Computed values

When a Co atom (in C7H5CoO2; bonded to 7 C) of reacted CoCp(CO)2 (turned into C7H7CoNO2 (with NH2 from the slab, on Hf)) on aminated monoclinic HfO2(001) slab with 3.8 NH2 and 3.8 OH per nm², both in bridge sites (coverage = 0.95/nm2) is calculated with HSE06 ΔSCF on r2SCAN+rVV10 geometries (remark: not checked against measurements; the surface is metastable, as it has a lower form; other products may be lower; less sure for a transition metal in a compound), the Co 2p3/2 binding energy shift with respect to Co bonded to 7 C in gas-phase CoCp(CO)2 is -2.30 eV. We ran RPBE on an adsorbed Pt monomer at a type-B step (triangular microfacet) on Co(0001) (remark: the adatom is metastable, as it's lower once it enters or rearranges the surface) and found that its step-foot site energy referenced to the terrace is -0.749 eV. When the reaction B-O + CH3OH → B-OCH3 + H-O of one molecule with one B-O bond in amorphous Si28B6P4O75 (BPSG, 3 B : 2 P : 14 Si) (a single B–O bond of 1.37 Å picked for a low-lying TS, where the attacked B has 3 O neighbours and the leaving O has 1 B and 1 Si, inclined at 125° to the bond, with the molecule nearby before it reacts) is calculated with r2SCAN+rVV10 (remark: the glass is a bond-switching model), the atoms-in-molecules (AIM) charge on the B undergoing attack is 2.43 e, the Bader charge on the leaving O atom is -1.63 e, the Bader charge of the molecule-derived O is -1.24 e and the QTAIM charge of the transferred H atom is 0.66 e. When the gas-phase protolysis MoF6 + HBr → MoBrF5 + HF is calculated with ωB97X-D3(BJ), the ΔS‡ (298 K, 1 bar, singlet path, vs. separated reactants) is -135.1 J/(mol K) and the ZPVE term in the enthalpy barrier for the singlet channel with respect to infinitely separated reactants is 2.3 kJ mol⁻¹.